With r²SCAN, we obtain for tetragonal LiPtSn$_4$ in I4/mcm a net magnetic moment μ of 0.00 μB/atom.
With r2SCAN+rVV10, we obtain for rhombohedral MnMoCl$_6$ in R-3 a net magnetic moment μ of 0.38 μB/atom.
With r²SCAN, we obtain for cubic Ca$_2$MgSn in Fm-3m a net magnetic moment μ of 0.00 μB/atom.
With r²SCAN, we obtain for Mg4Ir5Ga3 in I-4m2 a net magnetic moment μ of 0.00 μB/atom.